{"compound": "NiAl2O4", "space_group": "I41/amd, tetragonal", "system": "Pd substituting for Al (Pd_Al), 1 in 8", "method": "GGA-PBEsol", "lattice constant a [Å]": 5.748, "lattice constant c [Å]": 8.107, "mean distance from the doped site to its 6 nearest neighbours [Å]": 2.059, "change in volume per atom [%]": 1.915}